r2SCAN+rVV10 run on Ga2SbSe (space group I41/amd) finished: ΔH_f = -0.21 eV atom⁻¹
HSE06 run on BiMg2O2(PO4) (space group Cmcm) finished: calculated E_g = 5.08 eV
r2SCAN run on La4Ru (space group C2/m) finished: V/N = 34.6 Å³/atom
HSE06 with spin-orbit coupling where it matters, averaged at 300 K, over all directions run on magnesium indium telluride (MgIn2Te4) (space group I-4) finished: HSE06 mean hole effective mass m_h* = 0.64 mₑ